CuAl2(101) [I4/mcm]/CdS(11-20) [P6_3mc], coincidence cell 3 by r2SCAN+rVV10 => minimum atom–atom distance between film and substrate 2.29 Å, potential step due to the interface dipole -0.0556 eV
Ag3Al (No. 221) by DFT (r2SCAN) => incompressibility 110 GPa
Lu2Ti2O7(110) [Fd-3m]/GaAs(110) [F-43m] by r2SCAN+rVV10 => W_sep 0.467 J/m², minimum atom–atom distance between film and substrate 1.90 Å, potential step due to the interface dipole -1.68 eV
TaSi2(10-10) [P6_422] contact to BaB2Se6(001) [Cmce] by r2SCAN+rVV10 with HSE06 band edges (remark: this method failed a lab check: a barrier's change between two metals on one substrate) => n-type Schottky barrier height 1.52 eV, p-type Schottky barrier height 1.07 eV
Pa-3 SrN2O6(100) on F-43m GaP(100) by r2SCAN+rVV10 => W_sep 0.318 J/m², minimum atom–atom distance between film and substrate 2.25 Å, potential step due to the interface dipole 0.183 eV
Sn(110) [I4_1/amd]/MoS2(0001) [P6_3/mmc] by r2SCAN+rVV10 => minimum atom–atom distance between film and substrate 3.24 Å, potential step due to the interface dipole -0.405 eV
BaO(100) [Fm-3m] on a BaCu2O2(001) [I4_1/amd] substrate by r2SCAN+rVV10 with HSE06 band edges => valence-band offset (BaO minus BaCu2O2) -1.01 eV, conduction-band offset (BaO minus BaCu2O2) -0.367 eV
TaO2(100) [P4_2/mnm]/TaN(11-20) [P-6m2], coincidence cell 2 by r2SCAN+rVV10 => W_sep 2.64 J/m², minimum atom–atom distance between film and substrate 2.08 Å, contact potential across the interface -0.485 eV
Si2N2O(110) [Cmc2_1] on a BeO(0001)B [P6_3mc] substrate, coincidence cell 3 by r2SCAN+rVV10 with HSE06 band edges => valence-band offset (Si2N2O minus BeO) 2.88 eV, conduction-band offset (Si2N2O minus BeO) -0.0671 eV
SrCO3(001) [Pnma]/MoSe2(0001) [P6_3/mmc] by r2SCAN+rVV10 => W_sep 0.314 J/m², minimum atom–atom distance between film and substrate 3.20 Å, potential step due to the interface dipole -0.347 eV
interface of Al0.4375Ga0.5625As0.1875Sb0.8125 with GaAsSb (62.5% Sb) (substrate: GaAs0.375Sb0.625(001)) by HSE06 with spin–orbit coupling => conduction-band offset (GaAs0.375Sb0.625 minus Al0.4375Ga0.5625As0.1875Sb0.8125) -0.515 eV, valence-band offset (Al0.4375Ga0.5625As0.1875Sb0.8125 minus GaAs0.375Sb0.625) -0.0263 eV, theoretical energy gap of Al0.4375Ga0.5625As0.1875Sb0.8125 1.16 eV, theoretical energy gap of GaAs0.375Sb0.625 0.616 eV
Mg(0001) [P6_3/mmc]/ZrGe(110) [Pnma] by r2SCAN+rVV10 => W_sep 1.49 J/m², minimum atom–atom distance between film and substrate 2.62 Å, contact potential across the interface 0.219 eV
HfSiO4(101) [I4_1/amd] on a HfSe3(001) [P2_1/m] substrate by r2SCAN+rVV10 with HSE06 band edges => valence-band offset (HfSiO4 minus HfSe3) -1.23 eV, conduction-band offset (HfSiO4 minus HfSe3) 5.23 eV
Fm-3m KI(110) on P2/c ZnWO4(010) by r2SCAN+rVV10 => W_sep 0.403 J/m², minimum atom–atom distance between film and substrate 2.81 Å, potential step due to the interface dipole -0.924 eV
Y deposited on BAs(001) by r2SCAN with HSE06 band edges (remark: this method failed a lab check: a barrier's change between two contacts on one III–V crystal; this method failed a lab check: a barrier's change between two nitrides or other such compounds on Si or Ge) => n-type Schottky barrier height 1.10 eV, p-type Schottky barrier height 0.657 eV
OsSi(110) [P2_13] on a Ge(110) [Fd-3m] substrate by r2SCAN+rVV10 with HSE06 band edges => valence-band offset (OsSi minus Ge) 0.0500 eV, conduction-band offset (OsSi minus Ge) 0.173 eV